First-principles data

- MoSi2 (molybdenum disilicide) (space group I4/mmm, #139), (001) cleavage with As replacing Si atoms at the fracture plane, C11b structure, As sheet of 2.44 nm⁻² or 1 per 4 primitive surface cells, uncharged cell, fracture plane between atomic layers spaced 1.33 Å, Si outermost on each face: PBEsol on rescaled r2SCAN geometries (remark: not checked against measurements) change in work of separation per As solute atom vs. the undoped crystal, without surface relaxation -1.47 eV, maximum traction under rigid separation (estimated at the r2SCAN peak-traction opening) 33.3 GPa, relative shift of the maximum traction from the pure-crystal value, estimated at the opening of maximum traction in r2SCAN -7.1 %
- HCHO adsorbed on Mo(110) precovered with 1.1 PhMe per nm², surface cell area 1.75 nm²: rev-vdW-DF2 (remark: this method missed its lab check on clean surfaces) E_ads (negative if bound) -2.40 eV
- Nb(CH3)3Cl2* → Nb(CH3)2Cl2* + CH3* on Si-terminated NbSi2(10-12) with 3.3 N(CH3)2 nm⁻² preadsorbed, surface cell area 1.53 nm²: rev-vdW-DF2 (remark: the layer rearranges into a higher form than its reference, and a lower one may exist; the search may have missed a lower arrangement of the layer) d(Nb–C) at the transition state for the bond being cleaved 3.15 Å, ν_imag of the transition state (magnitude, slab frozen) 134 cm⁻¹, net Bader charge of the adsorbate at the transition state -1.39 e, ZPE difference between transition state and initial state -0.02 eV
- niobium on the nitrogen site in freestanding monolayer h-BN: HSE06 (remark: the same atoms are lower as another defect; depends on the cell's size; a lower bound, as the guest's own compounds aren't counted; not checked against measurements) formation energy of the neutral defect under B-rich conditions, with μ_Nb referenced to bcc Nb 7.87 eV, formation energy of the neutral defect under N-rich conditions, with μ_Nb referenced to bcc Nb 10.54 eV
- the reaction Si2H6* → SiH3SiH2* + H* on Ru/Si-terminated CsCl-type RuSi(110) precovered with 3.1 PF3 per nm², 0.97 nm² cell: rev-vdW-DF2 d(Si–H) at the transition state for the bond being cleaved 3.59 Å, ν_imag of the transition state (magnitude, slab frozen) 227 cm⁻¹, net Bader charge of the adsorbate at the transition state 0.16 e, ZPE difference between transition state and initial state -0.05 eV
- 8-formula-unit BaZrO3 perovskite supercell with 1 Y substituted for Zr and 1 F for O, lowest-energy configuration found, zero stress, space group Cm, pseudocubic axes with a ≤ b ≤ c: LDA (remark: the same calculation in r2SCAN+rVV10 missed its lab check; the cell is polar, so this may be a frozen ferroelectric's response) a-axis soft-mode frequency 110 cm⁻¹, wavenumber of the soft transverse optical phonon polarised along b 104 cm⁻¹, soft-mode wavenumber along c 104 cm⁻¹, proportion of the ionic dielectric response along a arising from the soft phonon 0.38, Δε_soft/ε_ion along b 0.11, soft-mode share of the c-axis lattice permittivity 0.11
- a shorted capacitor of wurtzite Al0.67Sc0.33N (0001) between Pt(111) electrodes, 8 cation planes thick, ordered alloy with zigzag chains of the rarer cation, fcc Pt strained to fit the film, abrupt single-domain model, with Mo in place of the metal of the electrode's first plane at its top interface, polarized away from the top interface: RPBE on r2SCAN+rVV10 geometries (remark: not checked against measurements; an electrode reconstructed) shift in the top-interface electron SBH from the unmodified interface's -0.98 eV
- reactant-side complex (gas-phase insertion, ReCl5 + SiH2 → Re(SiH2Cl)Cl4), spin triplet: PBE0-D3(BJ)//ωB97X-D3(BJ) (remark: not checked against measurements; strong spin-orbit coupling is left out) enthalpy relative to the separated reactants at 298 K -133.3 kJ/mol
- Al(CH3)3 on Al-terminated Al3Ta(110) with 5.7 I atoms per nm² preadsorbed, surface cell area 1.4 nm²: RPBE//rev-vdW-DF2 (remark: the same calculation in rev-vdW-DF2 missed its lab check on clean surfaces; the layer rearranges into a higher form than its reference, and a lower one may exist; it may split as it lands) E_ads (negative if bound) 0.43 eV
- B-niobium pentoxide (space group C2/c, #15), argon in an interstitial position: r2SCAN (remark: the guest may have taken a host atom's site) nearest-neighbour Ar–O distance, charge state +3 2.53 Å, nearest-neighbour Ar–O distance, charge state +2 2.51 Å
- the aqueous cleavage of the Si-Ge bond of SiF3-Ge(GeH3)3 (a cluster model of SiGe) by F⁻, 3 further explicit waters, etchant at 1 mol/L, associative path: ωB97M-V/C-PCM//B3LYP-D4 (remark: this method missed its lab check; the change with temperature is unreliable; rough, as its top isn't a saddle; ωB97M-V's barriers for Ge and SiGe are far above those from measured etch rates) log10 of the reaction rate per bond in 1/s from the Eyring equation at 80 °C with 1 M etchant 5.9
- bilayer of α-In2Se3-type In2S3 (fourfold side up) on α-In2Se3-type In2S3 (fourfold side down) in AbBcA AcBbA stacking, compressive normal stress of 1 GPa across the layers, letters run bottom to top, capital letters denote anions: r2SCAN+rVV10 (remark: not checked against measurements; a layer's own planes slip at some shifts, so it may keep its form only by symmetry) energy (enthalpy) relative to AbBcA BaCcB stacking 155.94 meV per unit cell, vertical distance between the nearest atomic planes of adjacent layers 3.568 Å
- amorphous InGaZnO_x (In/Ga/Zn molar ratio 2/1/3), In atom (bonded to 6 O at 2.12 to 2.31 Å), pristine structure from quench run 4: r2SCAN (remark: such values missed their lab check, which had only other elements; a learned potential made the glass; the sign means little, as η is near 1) C_Q(¹¹⁵In) 167 MHz, quadrupolar asymmetry parameter η_Q 0.91
- ligand-exchange pathway from ReCl5 + SiH(CH3)3 to ReHCl4 + SiCl(CH3)3 in the gas phase: ωB97M-V//ωB97X-D3(BJ) (remark: not checked against measurements; strong spin-orbit coupling is left out) TS enthalpy relative to isolated reactants (triplet surface, T = 298 K) 5.2 kJ/mol
- β-phase Si3N4 (10-10) surface functionalized with NH2 at 4.5 groups/nm² and NH at 4.5 groups/nm², etch step (*N)2SiF2 + HF(g) + H2O(g) → (*N)SiF3 + *NH + H2O(g) (HF breaking the Si-N back bond, with H2O as the proton's relay; once the site has reacted with 1 HF), 1.32 nm² surface cell: HSE06-D3(BJ)//r2SCAN+rVV10 with a ωB97M-V cluster correction (remark: r2SCAN+rVV10 missed its lab check on barriers; a lower path may exist) E(TS) − E(adsorbed reactants) 2.18 eV, TS energy relative to isolated reactants 0.84 eV, activation energy of the reverse reaction starting from the adsorbed products 2.47 eV
- hexagonal La2O3, clean (0001) surface, ordered monolayer of the amine C10H6F17N (R-NH2 → RNH2*, R = 1H,1H,2H,2H-perfluorodecyl), 2.49 molecules/nm², 1 per cell: rev-vdW-DF2 (remark: not checked against measurements) energy change per molecule on reaction of the gas with the uncoated surface (negative if energy is released) -1.32 eV, area-normalized reaction energy with respect to the uncoated substrate and the vapor (negative values favorable) -3.3 eV/nm²
- fivefold site on the (01-12) surface of GaF3, reaction Ga* + 3 F* + 2 CH3SH(g) → Ga vacancy + GaF(SCH3)2(g) + 2 HF(g) at a top Ga atom (originally bonded to 5 F), 2.01 nm² surface cell: rev-vdW-DF2//r2SCAN+rVV10 (remark: r2SCAN+rVV10 missed its lab check on which materials etch) total reaction energy per atom removed 3.28 eV
- P diffusion in fcc Rh (bulk): PBEsol (remark: the same calculation in r2SCAN missed its lab check) Arrhenius activation energy for diffusion, including any point-defect formation term 2.51 eV
- diffusion of the pair of substitutional S and a vacancy on Ru sites along the Σ7 (321)[-111] symmetric tilt grain boundary in CsCl-type RuAl: PBEsol (remark: not checked against measurements; the defect's lowest form includes an antisite, and might come apart) segregation energy relative to the same defect in bulk RuAl (negative = favourable) -1.57 eV
- H-elimination step cyclo[CCCH2CH2CCHCH2CH2]* → cyclo[CCCH2CH2CCCH2CH2]* + H* on an Ir(100) slab: harmonic transition-state theory on optB88-vdW//rev-vdW-DF2 (remark: the same calculation in rev-vdW-DF2 missed its lab check on barriers) log10 of the forward rate constant in s⁻¹ at 200 °C 12.1, log10 of the forward rate constant in s⁻¹ at 300 °C 12.2, log10 of the forward rate constant in s⁻¹ at 400 °C 12.4, log10(k_rev/s⁻¹) at 300 °C, per site at unit coverages 6.9
- lone scandium adatom on suspended monolayer 1H-MoTe2 with one oxygen dopant replacing an Te atom of the upper face: RPBE on r2SCAN+rVV10 geometries (remark: not checked against measurements; a trap on the path costs more to leave; from below, a trap on the path costs more to leave; the highest hop lies on one face, not in the crossing) penetration barrier from above, relative to the landing site 1.66 eV, penetration barrier from below, relative to the landing site 0.22 eV
- monoclinic hafnium oxide, copper in an interstitial position paired with a zirconium substitutional on hafnium, charge +3, atom: O with 1 Cu at 1.83 Å, 2 Hf at 2.18 to 2.20 Å and 1 Zr at 2.32 Å, 1.8 Å from the defect: PBEsol ΔSCF on r2SCAN geometries (remark: such values missed their lab check; less sure, as charge may have moved towards the hole) ΔE_B(O 1s) relative to the same site in the perfect lattice 1.33 eV, O 1s binding energy minus its site-averaged value in the defect-free lattice 1.09 eV
- rutile SnO2 (space group P42/mnm), Sc on Sn's site, net spin 1 μB at charge 0 and 0 μB at charge -1: HISS configuration coordinate displacement ΔQ for the 0/-1 transition 3.24 amu^½ Å, peak atomic displacement for the 0/-1 charge-state pair 0.18 Å
- a shorted capacitor of polar (Pca21) ZrO2 (001) between W(110) electrodes, 8 cation planes thick, bcc W strained to fit the film, abrupt single-domain model, polarization counted from cubic fluorite, with 1/2 F added for each outermost cation at its top interface, polarized toward the top interface: TASK on r2SCAN+rVV10 geometries (remark: the same calculation in HSE06 missed its lab check) electron barrier height for polarization directed away from the interface 1.89 eV, φ_Bn at the interface where P points from the film into the electrode 2.05 eV, hole Schottky barrier height with polarization pointing away from the interface 3.23 eV, hole Schottky barrier height with polarization pointing toward the interface 3.06 eV
- gas-phase addition pathway from WOF4 + HF to W(OH)F5: PBE0-D3(BJ)//ωB97X-D3(BJ) (ωB97X-V for some structures) (remark: not checked against measurements) H(TS) − H(separated reactants) at 298 K on the singlet (S = 0) surface 55.3 kJ/mol
- amorphous InGaZnO_x (In/Ga/Zn molar ratio 2/1/1), O atom (of a hydroxyl; neighbours In at 2.18 Å (which has 5 O), In at 2.30 Å (6 O), In at 2.31 Å (5 O); H at 0.973 Å; 0.97 Å from the defect) at an O vacancy holding two H (charge +2; as one H on metal and a hydroxyl; the missing O was bonded to 1 In, 2 Ga and 1 Zn; nearest metals Ga at 1.7 Å, Zn at 2.0 Å, In at 2.2 Å, Ga at 2.9 Å and In at 3.8 Å): LAK ΔSCF on r2SCAN geometries (remark: a learned potential made the glass; without the cell's charged background, about 0.2 eV higher per unit of positive charge) O 1s core-level shift (CLS) from the mean O binding energy in the pristine film 1.75 eV
- wurtzite aluminum nitride, aluminum self-interstitial, spin-polarized, total moment 1 μB at charge state 0 and 0 μB at charge state -1, not the lowest-energy structure but a metastable one at charge state 0: HSE06 (remark: such values missed their lab check) PL band width W(0 K) for hole capture by the -1 state 0.43 eV
- amorphous In-Ga-Zn oxide (In:Ga:Zn = 1:3:6), Ga atom (bonded to 4 O; to 5 O without the defect; 3.36 Å from the defect) at interstitial H (charge -1; as a hydroxyl; nearest metals Zn at 2.5 Å, Zn at 2.6 Å, In at 2.7 Å, In at 2.8 Å and In at 3.1 Å): HSE06 on r2SCAN geometries (remark: such values missed their lab check; a learned potential made the glass; metals trap two of the electrons, and in HSE06 such forms are almost never as stable as charge +1) ⁷¹Ga quadrupole coupling constant (C_Q) -15.7 MHz
- adsorbed Au monomer on compressively strained Cu(110) (1.5%, biaxial): transition-state theory on PBEsol with r2SCAN+rVV10's prefactor (remark: not checked against measurements) hop frequency per pathway in the second easiest direction at 25 °C 6.8e-07 s⁻¹, hop frequency per pathway in the second easiest direction at 100 °C 0.0036 s⁻¹, hop frequency per pathway in the second easiest direction at 250 °C 63 s⁻¹, hop frequency per pathway in the second easiest direction at 400 °C 14000 s⁻¹
- a-In-Zn-O (cation ratio In:Zn = 1:2), O atom (bonded to 1 In and 3 Zn; 3.99 Å from the defect) at an O vacancy holding two H (charge +2; as one H on metal and a hydroxyl; the missing O was bonded to 2 In and 2 Zn; nearest metals In at 2.1 Å, Zn at 2.1 Å, Zn at 2.4 Å, In at 2.8 Å and Zn at 3.0 Å): r2SCAN (remark: such values missed their lab check; a learned potential made the glass) ¹⁷O NMR quadrupolar coupling parameter C_Q -2.10 MHz, quadrupolar asymmetry parameter η_Q 0.68
- hydrogen-passivated Si(100)-2×1 surface with one H bonded to each dimer Si atom, reaction Si-H* + B(OiPr)3 → Si-B(OiPr)2* + iPrOH (ligand exchange on a hydrogen-ended surface), 1.18 nm² supercell: transition-state theory on r2SCAN+rVV10 (remark: not checked against measurements) decadic logarithm of the unimolecular rate constant (s⁻¹) for reaction of the adsorbed complex at 100 °C -15.4, decadic logarithm of the unimolecular rate constant (s⁻¹) for reaction of the adsorbed complex at 200 °C -9.4, decadic logarithm of the unimolecular rate constant (s⁻¹) for reaction of the adsorbed complex at 300 °C -5.5, decadic logarithm of the unimolecular rate constant (s⁻¹) for reaction of the adsorbed complex at 400 °C -2.8
- α-alumina (space group R-3c, #167), yttrium substitutional on aluminum paired with a lanthanum substitutional on aluminum, ground-state configuration in each charge state: r2SCAN (remark: not checked against measurements) relaxation volume (charge state +2, electron reservoir at the VBM) 30.5 Å³, relaxation volume of the defect with charge +2, electron chemical potential at the CBM 46.4 Å³